First-principles data

ZnCu2GeTe4 (I-42m) by hybrid DFT (HSE06) -> calculated energy gap 0.39 eV
ordered TaMoS3.5Te0.5 (P3m1), +0.5% uniaxial strain along [1-100] by HSE06+D3(BJ) -> calculated energy gap 0.00 eV
UBa2P2O10 (C2/m) by hybrid DFT (HSE06) -> calculated energy gap 4.37 eV
Cd2Pb3S5 (I4/mmm), +1.5% biaxial strain in the (100) plane by hybrid DFT (HSE06) -> calculated energy gap 1.06 eV